Q: What does HSE06 hybrid DFT give for an interstitial nickel atom in As2Se3 (C2/m) (Δμi = 0 for all elements, relative to the elemental phases) (remark: a lower state may be missing; a hybrid suits this metal reservoir poorly; not checked against measurements)?
A: The formation energy for EF in the middle of the band gap is -0.12 eV, the stable charge state q at midgap EF is 2 e and the formation energy E_f of the defect with charge +2 for a Fermi level at the top of the valence band is -1.14 eV.

Q: What does HSE06 on r2SCAN geometries give for an O atom (bonded to 1 Ga and 2 Zn; 1.76 Å from the defect) at interstitial H (charge +1; as a hydroxyl; nearest metals Zn at 2.4 Å, Ga at 2.5 Å, Zn at 2.6 Å, Zn at 2.6 Å and Zn at 2.8 Å) in amorphous Ga-Zn mixed oxide with a molar Ga-to-Zn ratio of 1:5 (remark: such values missed their lab check; a learned potential made the glass; includes a lasting rearrangement of the glass)?
A: The electric quadrupole coupling constant C_Q of the O-17 nucleus is 3.97 MHz.

Q: What does HSE06 hybrid DFT give for fluorine at the oxygen position next to strontium at the hafnium position in monoclinic HfO2 (charge 0, spin 1/2, on the O site with 3 Hf at a mean 2.08 Å, about C1 symmetry, nucleus: Sr with 1 F at 2.30 Å and 6 O at 2.31 to 2.47 Å, part of the defect, 2.37 Å from the atom with the most spin) (remark: this charge is never the stable one; the isotropic part lacks core polarization)?
A: The strontium-87 Fermi-contact hyperfine coupling is -17.6 MHz and the ⁸⁷Sr anisotropic hyperfine coupling b (A∥ = a + 2b) is -5.61 MHz.

Q: What does RPBE//r2SCAN+rVV10 give for the reaction ZnI* + Cl* + HI(g) → ZnI2* + HCl(g) at a top Zn atom (originally bonded to 4 Cl) on δ-ZnCl2 (100) slab (periodic surface cell, 1.82 nm² in area) (remark: not checked against measurements)?
A: The ΔE_uptake of the ligand is -0.07 eV.

Q: What does DD-r2SCAN + one-dimensional multiphonon theory with HSE06 coupling give for manganese at the silicon position in 3C-SiC (F-43m) (overall spin moment 3 μB when the defect charge is 0, 4 μB when it is -1) (remark: from an extrapolated curve; such values missed their lab check badly, and real capture can be far faster)?
A: The σn (direct multiphonon, 300 K, q = 0) is 1.8e-16 cm².

Q: What does PBEsol on HSE06 geometries give for hafnium at the aluminum position next to nitrogen at the oxygen position in corundum (Al2O3) (charge -1, spin 1/2, about C1 symmetry, nucleus: Hf with 1 N at 2.05 Å and 5 O at 2.06 to 2.21 Å, part of the defect and with the most spin) (remark: hardly checked against measurements for such a metal; the orbital term is left out, and may be large; the isotropic part lacks core polarization)?
A: The ¹⁷⁷Hf isotropic hyperfine parameter a_iso is 10.6 MHz and the ¹⁷⁷Hf anisotropic hyperfine parameter b (A∥ = a + 2b) is -16.9 MHz.

Task: estimate the r2SCAN meta-GGA result for Ga_Al substitutional defect at a 90° Shockley partial with Sb core in AlSb (F-43m) (Burgers vector 1/6⟨112⟩, line along ⟨110⟩, glide plane (111), core structure: glide set, with the double-period reconstruction, one defect per 17.5 Å of line) (remark: not checked against measurements).
Answer: charge transition level ε(0/-2) at the dislocation core, relative to the bulk VBM 0.63 eV

Task: estimate the r2SCAN+rVV10 result for the reaction Ge-S + HBr → Ge-Br + H-S of one molecule with one Ge-S bond in amorphous GeS2 (at one 2.35 Å bond picked for a low transition state, with the attacked Ge bonded to 2 S, and the leaving S to 2 Ge at an angle of 83° to the bond, at the transition state) (remark: a learned potential made the glass).
Answer: Bader charge on Ge at the site of attack 0.89 e, leaving S Bader charge -0.78 e, QTAIM charge of the molecule's Br atom -0.16 e and partial charge (Bader) on the transferred H 0.20 e

Task: estimate the r2SCAN meta-GGA result for an In atom (bonded to 6 O; 2.24 Å from the defect) at an O vacancy (charge +2; the missing O was bonded to 1 In and 2 Ga; nearest metals In at 2.2 Å, Ga at 2.4 Å, Ga at 2.8 Å, In at 2.9 Å and In at 3.4 Å) in amorphous In-Ga oxide (In:Ga = 1:1) (remark: not checked against measurements; a learned potential made the glass; includes a lasting rearrangement of the glass; without the cell's charged background, about 0.2 eV higher per unit of positive charge; with the core hole its sign may differ).
Answer: initial-state In 1s core-level binding energy shift relative to the In average in the defect-free film -0.12 eV and initial-state contribution to the In 1s binding energy shift, referenced to the same atom with no defect present -0.17 eV

Q: What does G0W0@ωB97X-D3(BJ)//ωB97X-D3(BJ) give for gaseous As(tBu) (name: (tert-butyl)arsenic) (remark: not checked against measurements)?
A: The binding energy of occupied level 1, counted from the highest, with levels of like energy grouped is 8.6 eV, the binding energy of occupied level 2, counted from the highest, with levels of like energy grouped is 9.5 eV, the binding energy of occupied level 3, counted from the highest, with levels of like energy grouped is 10.0 eV, the binding energy of occupied level 4, counted from the highest, with levels of like energy grouped is 12.1 eV, the binding energy of occupied level 5, counted from the highest, with levels of like energy grouped is 13.3 eV and the binding energy of occupied level 6, counted from the highest, with levels of like energy grouped is 13.9 eV.

Q: What does r2SCAN meta-GGA give for interface diffusion of P along the Rh(111)‖3C-SiC(111) coincidence interface (Si-terminated 3C-SiC) (domain-matched at 4:3 surface unit cells, 30° twist, SiC carrying strains of 0.7% and 0.7%) (remark: this method missed its lab check; an idealized interface)?
A: The total activation energy for diffusion along [-101] is 1.90 eV, the total activation energy for diffusion along [1-21] is 1.90 eV, the activation energy in the easiest direction minus the bulk value is -0.17 eV and the activation energy in the easiest direction minus the bulk value, plus the segregation energy is -0.85 eV.

Task: estimate the r2SCAN meta-GGA result for N(i) migration in Ti5Si3 (P63/mcm) (highest TS for [001] diffusion, N–Ti coordination number 3).
Answer: q_Bader(N) -1.56 e and Bader atomic volume of nitrogen 13.6 Å^3